DFT results

crystal & symmetry & system & theory & result \\
\hline
La₃BO₃N₂ & Pnma & at T = 300 K & r2SCAN & Λ_median of heat-carrying phonons 15 nm; median vg of heat-carrying phonons 2.5 km/s; κ-weighted median phonon relaxation time 5.5 ps \\
NaDyPd6O8 & Pm-3 & at 300 K & r2SCAN & ω at 50% κph accumulation (100 nm grains) 73 cm^-1; ω at 90% κph accumulation (100 nm grains) 208 cm^-1 \\
OsNa₅O₆ & C2/m & - & PBEsol+U & electronic dielectric constant 8.90; ε0 − ε∞ 9.29; RI 2.98; optical birefringence 1.605; reflectance R (hν < Eg) 0.248; electronic polarizability 24.8 Å³ per formula unit \\
AgNaO & I4/mmm & - & r2SCAN & 1D u_rms(Na) at 298 K 0.115 Å; 1D u_rms(Ag) at 298 K 0.116 Å; 1D u_rms(O) at 298 K 0.105 Å \\